DFT results

Q: What does r²SCAN+rVV10 give for a free-standing (001) slab of polar orthorhombic (Pca21) HfO2 with 6 cation layers (polar axis c, 1×2 cell, with 2 × (OH⁻ added on the positive face and H⁺ added on the negative face), doped with 1 Ta for Hf and 1 N for O per 52 Å² cell, dopants in the middle layers) (remark: not checked against measurements)?
A: The average effective coordination number (ECN) of tantalum atoms is 6.8, the mean tantalum bond length ⟨d⟩ is 2.060 angstrom, the mean QTAIM charge of Ta is 2.94 e, the mean number of cations bound to N is 4, the mean nitrogen bond length ⟨d⟩ is 2.130 angstrom and the mean QTAIM charge of N is -1.65 e.